| Compound | Case | Method | Remark | Indium-115 quadrupolar coupling C_Q [MHz] | ηQ |
|---|---|---|---|---|---|
| amorphous InGaO_x (In/Ga = 1/5) | In atom (neighbours O at 2.07, 2.12, 2.13, 2.14, 2.26 and 2.64 Å; nearest metal Ga at 3.03 Å; 2.43 Å from the defect) at interstitial H (charge +1; as a hydroxyl; nearest metals In at 2.4 Å, Ga at 2.5 Å, In at 2.6 Å, Ga at 3.0 Å and Ga at 3.4 Å) | HSE06 on r2SCAN geometries | such values missed their lab check, which had only other elements; a learned potential made the glass | 377 | 0.25 |